Within r2SCAN+rVV10, a freestanding (110)-oriented HfO2 thin film 8 cation layers thick, cut from the ferroelectric orthorhombic Pca2_1 phase (clean slab at -1.5% equibiaxial strain, polar axis along [001]) (remark: not checked against measurements) is found to have an average Bader charge per cation in cation layer 1 from each surface, both sides averaged of 2.57 e, an average Bader charge per cation in cation layer 2 from each surface, both sides averaged of 2.64 e, an average Bader charge per cation in cation layer 3 from each surface, both sides averaged of 2.65 e and an average Bader charge per cation in cation layer 4 from each surface, both sides averaged of 2.66 e.